When the point defect Ga_Hf in ZrHfO4 (space group Pc) (alloy in an ordered configuration) is calculated with PBE0 (remark: some electrons of Ga_Hf(-3) may be the host's own; the host may rearrange around Ga_Hf(-3)), the charge-state transition level (3-/1-) referenced to the VBM is 5.69 eV. We ran r²SCAN+rVV10 with HSE06 band edges on the point defect P_Si in CdSiSb2 (space group I-42d) (remark: further charges may be stable) and found that its charge-state transition level (1-/1+) referenced to the VBM is 0.65 eV and its charge-state transition level (1-/1+) under the CBM is 0.28 eV. When C on O's site in AgZnPO4 (space group P21) (site 2a at 0.33 0.47 0.16) is calculated with r²SCAN with HSE06 band edges, the charge-state transition level (2-/1-) referenced to the VBM is 3.29 eV and the charge-state transition level (2-/1-) under the CBM is 0.61 eV. We ran DD-RSH-CAM on the point defect Si_Al in Al2Ca3As4 (space group C2/c) and found that its charge-state transition level (0/1+) referenced to the VBM is 1.48 eV, its charge-state transition level (0/1+) under the CBM is 0.39 eV, its charge-state transition level (1-/0) referenced to the VBM is 1.53 eV and its charge-state transition level (1-/0) under the CBM is 0.34 eV. We ran DD-RSH-CAM on Mg on La's site in LaY3O6 (space group C2) (site 2a at 0 0 0) (remark: further charges may be stable) and found that its charge-state transition level (1-/1+) referenced to the VBM is 2.10 eV and its charge-state transition level (1-/1+) under the CBM is 4.45 eV. When the point defect Li_Zn in Be2ZnSe3 (space group Cc) is calculated with HSE06, the charge-state transition level (1-/0) referenced to the VBM is 0.10 eV and the charge-state transition level (1-/0) under the CBM is 3.43 eV. When the point defect N_O in TaCoSr2O6 (space group Fm-3m) is calculated with DD-RSH-CAM, the charge-state transition level (0/1+) referenced to the VBM is 1.89 eV, the charge-state transition level (0/1+) under the CBM is 3.79 eV, the charge-state transition level (1-/0) referenced to the VBM is 2.62 eV and the charge-state transition level (1-/0) under the CBM is 3.05 eV. When the point defect Al_Ge in K3Ge(OH)S3·H2O (space group P-1) is calculated with HSE06 (remark: further charges may be stable), the charge-state transition level (1-/0) referenced to the VBM is 1.06 eV and the charge-state transition level (1-/0) under the CBM is 3.21 eV.